When the recoil ejection of HfF from the surface of fluorinated (-111)-oriented surface of monoclinic-phase HfO₂ with fluorine at 18.3 atoms per square nanometre (E_recoil = 12.42 eV applied to HfF as a whole along the outward surface normal, 4 Hf-O and 4 Hf-F surface bonds, Hf 2.02 Å below the topmost atom, 1.31 nm² cell, 0 K, single trajectory, desorbing fragment = kicked atoms and any ligands dragged along, minus those lost) is calculated with r²SCAN molecular dynamics (remark: may be off, as the trajectory didn't conserve energy well), the height of the departing fragment above its starting position at 139.06 fs is 3.54 Å, the height of the departing fragment above its starting position at 168.37 fs is 4.03 Å, the height of the departing fragment above its starting position at 198.37 fs is 4.55 Å, the height of the departing fragment above its starting position at 225.37 fs is 5.02 Å, the height of the departing fragment above its starting position at 258.37 fs is 5.54 Å and the height of the departing fragment above its starting position at 292.86 fs is 6.02 Å.